First-principles data

Compound, Symmetry, Case, Theory, Lattice parameter a [Å], b-axis lattice constant [Å], Lattice parameter c [Å], Volumetric mass density [g/cm³], Nearest-neighbor distance averaged over all atoms [Å], d_min(V–first shell) [Å]
Ti6Nb2VZn3, Cmmm, -2.4% biaxial strain in the (001) plane, r2SCAN meta-GGA, 4.434, 13.34, 6.430, 6.290, 2.708, 2.690